DFT results

- Ge2PBr, two-dimensional structure: PBE (remark: doubtful) hole mass (harmonic mean over directions) 0.421 m_e